DFT results

crystal	symmetry	case	functional	remark	result
trigonal Zn3CdS2Se2(11-20) surface	P3m1	6.0 Å slab	r²SCAN	doubtful: it includes the strain energy of another functional's geometry	γ_surf 0.39 J/m^2
tetragonal CdBaAsF(100) surface	P4/nmm	8.8 Å slab	r²SCAN	-	average nearest-neighbor distance ⟨dNN⟩ 2.618 Å; film thickness (nucleus to nucleus) 6.766 Å
rhombohedral NiCoGe2Si2	R3m	-	PET-OMat-S (machine-learned potential)	-	lowest optical phonon frequency at Γ (imaginary shown as negative) 78.27 cm-1
hexagonal MoCrN2	P63/mmc	-	GGA-PBEsol	-	N(E) within ~0.4 eV of EF 0.606 states/eV per atom
tetragonal Bi2AlGa	P-4m2	Ge_Ga center, 1 out of 8	GGA-PBEsol	doubtful	substitutional energy 0.55 eV
α-germanium monosulfide	-	sheet, 2 monolayers	rev-vdW-DF2	-	cleavage energy Ecl 0.51 J/m^2
2H-copper scandium oxide(11-20) surface	-	8.0 Å slab	GGA-PBEsol	-	electron affinity χ 2.10 eV
monoclinic SnSi2N4	Pm	-	GGA-PBEsol	-	direction-averaged optical dielectric constant 5.253; isotropically averaged refractive index n(λ → ∞) 2.292